Simulation summary

the gas-phase ligand exchange PtF6 + SiCl4 → PtClF5 + SiCl3F was studied in PBE0-D3(BJ)//ωB97X-D3(BJ) (remark: not checked against measurements; DFT didn't confirm the whole path; strong spin-orbit coupling is left out), where its TS enthalpy at 298 K vs. separated reactants (triplet path, step 2 of 2) equals -24.6 kJ mol⁻¹.

Within r2SCAN+rVV10, tellurium-doped 2H-WSe2 (P63/mmc) at a doping level of 3.2×10²⁰ atoms/cm³ (1% Se-site substitution) (bulk layered host, neutral dopants in periodic supercell geometry, lattice parameters held at undoped r2SCAN+rVV10 values, site sym. 3m) (remark: not checked against measurements) is found to have an average first-shell distance around tellurium of 2.702 Å, a distance of Te from the ideal lattice position of 0.22 Å and an average first-shell distance around the replaced atom in the undoped lattice of 2.533 Å.

polar orthorhombic (Pca21) ZrO2 with Ca on 6.25% of the cation sites and compensating vacancies on 3.12% of the O sites ((001) film at +2% biaxial strain, one quasi-random Zr30Ca2O62 cell, uniform polarization reversal with oxygen crossing the cation planes, through Pbcm) was studied in r2SCAN+rVV10 (remark: the polar phase is strongly distorted), where its transition-state volume per cation equals 34.19 Å3 and its theoretical electronic band gap (at the transition state) equals 3.50 eV.

Within ωB97X-D3(BJ), the gas-phase oxidative addition IrH(PF3)3 + Si2H6 → IrH(SiH3)2(PF3)3 is found to have a Hirshfeld partial charge on the Ir atom of the first reactant of -0.23 e, a r_Si–Si (reacting bond, reactant 2) of 2.33 Å, a bond order (Mayer) of the second reactant's Si-Si bond involved in the reaction of 0.95 and a Hirshfeld charge of the reacting Si atom in the second reactant of 0.2 e.

The band of the C-H stretch of CH2 bonded to C and Ga (the lower in wavenumber of 2 such; one mode per cell) at the reacting site after the step O-H* + GaEt3 → O-GaEt2* + C2H6 on hydroxylated monoclinic HfO2(-111) slab carrying 2.3 bridging and 2.3 terminal OH groups per square nanometer (1.3 nm² per periodic cell) was studied in r2SCAN+rVV10 (remark: not checked against measurements; the product may have lower forms), where its absolute IR intensity A per cell (E-field perpendicular to the surface) equals 12 km/mol.

An O atom (bonded to 1 In and 2 Ga; 3.54 Å from the defect) at an O vacancy (charge 0; the missing O was bonded to 2 In and 1 Ga; nearest metals In at 1.8 Å, Ga at 1.8 Å, In at 2.5 Å, Ga at 3.6 Å and Ga at 3.6 Å) in amorphous oxide of In and Ga in the atomic ratio 1:2 was studied in HSE06 on r2SCAN geometries (remark: such values missed their lab check; a learned potential made the glass), where its ¹⁷O quadrupolar coupling constant C_Q equals 5.14 MHz.

Cu at an interstitial site in sapphire (aluminum(III) oxide) (net magnetization 0 μB (q = +1), 1 μB (q = 0)) was studied in HSE06 (remark: one charge is never the lowest (negative U); such values missed their lab check), where its lattice relaxation energy in charge state +1, starting from the relaxed structure of charge state 0 equals 1.98 eV, its HR factor, q = +1, starting at the q = 0 geometry equals 45, its effective phonon frequency ħΩ for charge state +1 in the +1/0 configuration coordinate diagram equals 38 meV, its effective phonon frequency ħΩ for charge state 0 in the +1/0 configuration coordinate diagram equals 35 meV and its emission bandwidth at 0 K for hole capture by a center of charge 0 equals 0.72 eV.

1L CuInP2Se6 (CuInP2S6 prototype) (strain: +2% biaxial, structure: nonpolar, lattice: as in the polar phase) was studied in PBEsol (remark: not checked against measurements), where its ΔE relative to the polar state equals 104.52 meV per 10-atom cell.

Within PBEsol ΔSCF on r2SCAN+rVV10 geometries, a C atom (in C4H10AlO3; bonded to 2 H, O and C) of the adsorbed product of the step O-AlEt2* + O3 → O-AlEt(OOOEt)* (earlier: AlEt3 monomer binds at O-H and loses Et as C2H6) on OH-terminated α-cristobalite SiO2(101) bearing 4.9 single Si–OH groups per square nanometer (adsorption density 0.61 nm⁻²) (remark: not checked against measurements; the product may have lower forms) is found to have a C 1s binding energy shift relative to C bonded to 3 H and C in gas-phase AlEt3 of 0.95 eV.

Within HSE06, Ir at the Mg position in cubic ordered Mg0.75Cd0.25Te (P-43m, No. 215) (ordered compound, μi set to the pure elements) (remark: a hybrid suits this metal reservoir poorly; not checked against measurements) is found to have a formation energy for EF in the middle of the band gap of 3.82 eV, a stable charge state q at midgap EF of 0.00 e, a formation energy (charge +2, Fermi level at VBM) of 2.90 eV, a formation energy (charge +1, Fermi level at VBM) of 3.10 eV, a formation energy (charge 0, Fermi level at VBM) of 3.82 eV and a formation energy (charge -1, Fermi level at VBM) of 5.84 eV.

Within HSE06 on r2SCAN geometries, an O atom (bonded to 3 In; 3.31 Å from the defect) (the lower in coupling of 2 such) at interstitial H (charge +1; as a hydroxyl; nearest metals In at 2.7 Å, In at 2.7 Å, In at 2.7 Å, In at 3.2 Å and In at 3.8 Å) in amorphous In2O3 (remark: such values missed their lab check; a learned potential made the glass; the structure isn't a minimum in HSE06; the sign means little, as η is near 1) is found to have a ¹⁷O quadrupolar coupling constant C_Q of 4.06 MHz.

Within HSE06-D3(BJ)//r2SCAN+rVV10, the reaction SiH2Cl2 → SiH2Cl* + Cl* (dissociative adsorption) on anatase TiO2(101) without adsorbates (A_cell = 1.16 nm²) (remark: not checked against measurements; other bonds change too) is found to have a relative energy of the product (non-interacting reactants taken as zero) of -1.55 eV.